Computed values

RbTl2ScF6 (#14) was studied in r2SCAN meta-GGA, where its E above hull equals 12 meV per atom, its E_coh equals 4.51 eV per atom, its density equals 5.61 g/cm3 and its heat of formation with spin-orbit effects included equals -3.052 eV per atom.